| Crystal | System | Functional | Remark | Initial-state Zn 1s binding-energy shift (relative to its element's mean in the defect-free film) [eV] | Initial-state Zn 1s binding-energy shift (relative to the same atom without the defect) [eV] |
|---|---|---|---|---|---|
| amorphous InGaZnO4 with a low mass density of 5.53 g cm⁻³ | Zn atom (bonded to 4 O; 2.91 Å from the defect) at interstitial H (charge -1; as H on metal; nearest metals Zn at 1.6 Å, Zn at 1.7 Å, Zn at 2.9 Å, Zn at 3.1 Å and In at 3.3 Å) | r²SCAN | not checked against measurements; a learned potential made the glass; usually not the lowest form at this charge; without the cell's charged background, about 0.2 eV higher per unit of positive charge; with the core hole its sign may differ | 0.11 | -0.07 |